DFT results

[HISS] near-interfacial V_O defect with one H atom added, a-HfO2 on a-In3GaZn2O8, distance from interface 1 into the amorphous HfO2: 0.1 Å (remark: one site in one model; the defect moves or rebonds away from this site; a lower structure may be missing; the passivant doesn't stay bonded at the defect; includes a wider rearrangement of the stack; not checked against measurements): energy gain on capture of a free H atom (positive if bound) without change of the charge state +2 = 1.74 eV, binding energy of H relative to a free H atom (positive if bound), Fermi level at midgap of amorphous In3GaZn2O8 = 4.17 eV, hydrogen binding energy (positive when bound, relative to the free atom) for E_F at the bottom of the conduction band of amorphous In3GaZn2O8 = 2.58 eV
[r2SCAN] an N dangling bond (backed by two Si) with added H near the interface of Si3N4 on the polar faces of GaN, 4.6 Å into the amorphous Si3N4 from interface 2, the N face, (000-1), of GaN against Si3N4 (remark: one site in one model; a lower structure may be missing; a form with H as a separate proton is probably lower; not checked against measurements): energy gain on capture of a free H atom (positive if bound) without change of the charge state 0 = 4.65 eV, energy cost of removing the bound H as a free atom with the Fermi energy at the valence band edge E_v of GaN = 4.65 eV
[r2SCAN] H-decorated C_Si near the interface of SiO2 on 4H-SiC(11-20), 2.3 Å into the 4H-SiC from interface 1 (remark: one site in one model; its depth differs with its charge; not checked against measurements): energy gain on capture of a free H atom (positive if bound) without change of the charge state +1 = 3.53 eV, H binding energy E_B w.r.t. the free atom in the p-type limit (E_F at the VBM of 4H-SiC, positive means bound) = 3.02 eV
[r2SCAN] C substituting for O, with H added, near the a-Al2O3/a-InGaZn4O7 interface, distance from interface 1 into the amorphous InGaZn4O7: 6.6 Å (remark: one site in one model; includes a wider rearrangement of the stack; not checked against measurements): energy gain on capture of a free H atom (positive if bound) without change of the charge state +3 = 3.36 eV
[HISS] O vacancy with added H near the interface of monoclinic HfO2(001) on amorphous SiO2, m-HfO2 side of interface 1, defect-interface separation 0.2 Å (remark: one site in one model; not checked against measurements): energy gain on capture of a free H atom (positive if bound) without change of the charge state -1 = 3.40 eV, binding energy (positive if bound) relative to a free H atom (Fermi level at the CBM of monoclinic HfO2) = 3.18 eV
[HSE06] gallium dangling bond back-bonded to three N atoms with an H atom added, near the interface of SiO2 on GaN(1-100), 0.7 Å deep in GaN, measured from interface 2 (remark: one site in one model; a lower structure may be missing; not checked against measurements): energy gain on capture of a neutral H atom from vacuum (Fermi level at the centre of the GaN gap, positive if exothermic) = 1.98 eV, binding energy relative to an isolated H atom with the Fermi level at the conduction band minimum of GaN (positive = bound) = 3.28 eV
[r2SCAN] O vacancy plus H close to the interface between amorphous SiO2 and β-phase Ga2O3(-201), 1.0 Å deep, β-Ga2O3 side of interface 1 (remark: one site in one model; not checked against measurements): energy gain on capture of a free H atom (positive if bound) without change of the charge state 0 = 1.78 eV
[HSE06] N on Si's site with added H near the interface of pseudomorphic Si0.5Ge0.5 on Si(001), 3.1 Å into the Si from interface 1 (remark: one site in one model; not checked against measurements): energy gain on capture of a free H atom (positive if bound) without change of the charge state 0 = 2.93 eV, energy cost of removing the bound H as a free atom with the Fermi energy at the valence band edge E_v of Si0.5Ge0.5 = 2.93 eV, energy gain on capture of a neutral H atom from vacuum (Fermi level at the centre of the Si0.5Ge0.5 gap, positive if exothermic) = 2.93 eV, binding energy relative to an isolated H atom with the Fermi level at the conduction band minimum of Si0.5Ge0.5 (positive = bound) = 2.56 eV
[HSE06] missing O atom with H added, near the boundary of amorphous SiO2 on amorphous InGaZnO4 (model 2), distance from interface 1 into the amorphous InGaZnO4: 6.6 Å (remark: one site in one model; the defect moves or rebonds away from this site; a lower structure may be missing; the passivant doesn't stay bonded at the defect; an unsure charge correction; its depth differs with its charge; not checked against measurements): binding energy E_b referenced to an isolated H atom, positive for a bound state, for the Fermi level at the valence band maximum of amorphous InGaZnO4 = 5.21 eV, binding energy of H relative to a free H atom (positive if bound), Fermi level at midgap of amorphous InGaZnO4 = 3.90 eV, hydrogen binding energy (positive when bound, relative to the free atom) for E_F at the bottom of the conduction band of amorphous InGaZnO4 = 2.59 eV
[HSE06] H at an O vacancy near the interface of SiO2 with Si-strained Si0.75Ge0.25(001), distance from interface 1 into the amorphous SiO2: 0.4 Å (remark: one site in one model; its depth differs with its charge; not checked against measurements): energy gain on capture of a free H atom (positive if bound) without change of the charge state 0 = 1.38 eV, energy gain on capture of a neutral H atom from vacuum (Fermi level at the centre of the Si0.75Ge0.25 gap, positive if exothermic) = 1.38 eV, binding energy relative to an isolated H atom with the Fermi level at the conduction band minimum of Si0.75Ge0.25 (positive = bound) = 1.38 eV